[r²SCAN] monoclinic CuAgZnZrSe4 (C2) (remark: doubtful: it includes the strain energy of another functional's geometry): mixing energy relative to Cu2ZnZrSe4 and Ag2ZnZrSe4 in the Fmm2 structure = -0.287 meV per atom